Q: What does HSE06 hybrid DFT give for Sc31SbO32(O2)16 (Cm)?
A: The theoretical band gap is 3.6 eV.

Task: estimate the HSE06 hybrid DFT result for LiIn7Nb8F48 (R-3).
Answer: theoretical band gap 3.7 eV

Task: estimate the r²SCAN+D4 result for As2TeS6 (C2/m).
Answer: theoretical band gap 0.0 eV

Q: What does HSE06 hybrid DFT give for calcium chromium fluoride (CaCrF4) (I4/mcm)?
A: The theoretical band gap is 4.4 eV.

Task: estimate the HSE06 hybrid DFT result for In2GeS (I-42d).
Answer: theoretical band gap 0.7 eV

Task: estimate the DD-RSH-CAM with spin-orbit coupling result for Bi2O2Se (I4/mmm).
Answer: theoretical band gap 0.9 eV

Q: What does DD-r²SCANH with spin-orbit coupling give for TlAs3O8 (P-3)?
A: The theoretical band gap is 4.9 eV.

Task: estimate the r2SCAN meta-GGA result for AlSiSe (R-3m).
Answer: theoretical band gap 1.6 eV

Q: What does r2SCAN meta-GGA give for the Sc-Rh-Al compound ScRhAl5 (P4/mmm)?
A: The theoretical band gap is 0.0 eV.

Task: estimate the HSE06 hybrid DFT result for tin iridium tungsten oxide (Sn8IrW7O32) (P1).
Answer: theoretical band gap 0.9 eV

Q: What does HSE06 hybrid DFT give for CdZn7O8 (P3m1)?
A: The theoretical band gap is 2.2 eV.

Task: estimate the HSEsol result for copper zinc tin antimonide (CuZn15Sn16Sb32) (P-4).
Answer: theoretical band gap 0.0 eV

Task: estimate the r2SCAN meta-GGA result for the Ba-Au compound BaAu12 (I4/mmm).
Answer: theoretical band gap 0.0 eV

Q: What does r²SCAN0 give for lutetium yttrium chromium oxide (Lu8Y7CrO24) (P-3m1)?
A: The theoretical band gap is 5.6 eV.

Task: estimate the G0W0 with spin-orbit coupling result for AgIn3P2Te2 (P-4m2).
Answer: theoretical band gap 0.6 eV

Q: What does HSE06 hybrid DFT give for SbAsS3 (Pnma)?
A: The theoretical band gap is 2.0 eV.
Measurements on SbAsS3 (amorphous) find an optical gap of 1.93 eV (film, 298 K, indirect allowed Tauc fit, as-prepared, optical transmission).